{"formula": "FeCo3Al4", "sg": "P4/mmm", "xc": "DFT-r2SCAN", "remark": "The state that began with all its spins parallel has moments of quite other sizes and reversed spins on Co2, and lies 17 meV per spin above this order in r2SCAN, which is far more than spins in those directions do in the model. So its spins don't follow the model, and none of these values can be relied on", "Weiss temperature θW [K]": 5560}
{"formula": "SrAuScSe3", "sg": "P21/m", "xc": "DFT-r2SCAN", "abs(CQ) for Au [MHz]": 228, "highest nuclear quadrupole resonance frequency of gold [MHz]": 114}
{"formula": "LiI", "sg": "Fm-3m", "experiment": "zone-centre TO phonon 144 cm⁻¹ (NaCl structure)", "xc": "vdW-DF3-opt2", "TO phonon frequency at Γ [1/cm]": 151}
{"formula": "yttrium diselenide", "sg": "P21/c", "xc": "r2SCAN + SOC", "remark": "The undoped crystal's own electrons and holes change the coefficient by 10 μV/K or more up to 10¹⁹ per cm³ at 600 K and up to 10¹⁹ at 900 K, and the second set's often at heavier doping and lower temperature too. Those values hang on the gap, and on giving electrons and holes the same relaxation time. r2SCAN usually makes a gap too narrow. HSE06 gives these bands a gap of 0.54 eV", "intrinsic Seebeck coefficient along the least conductive principal axis at 600 K [μV K⁻¹]": -352, "intrinsic Seebeck coefficient along the least conductive principal axis at 900 K [μV K⁻¹]": -288}
{"formula": "La4SnSb", "sg": "C2/c", "xc": "DFT-r2SCAN", "atomic volume [A^3/atom]": 33.5}
{"formula": "LaRuSbO6", "sg": "P312", "xc": "DFT-HSE06", "calculated minimum direct energy gap [eV]": 2.03}
{"formula": "dysprosium(III) formate", "sg": "R3m", "xc": "DFT-r2SCAN", "one-dimensional rms displacement of Dy atoms at 298 K [Å]": 0.071, "one-dimensional rms displacement of H atoms at 298 K [Å]": 0.195, "one-dimensional rms displacement of C atoms at 298 K [Å]": 0.099, "one-dimensional rms displacement of O atoms at 298 K [Å]": 0.105}
{"formula": "Ti2Pd3Au2", "sg": "C2/m", "xc": "DFT-r2SCAN", "Vzz(Au) [×10²¹ V/m²]": -6.45, "(Vxx − Vyy)/Vzz at the Au site": 0.78}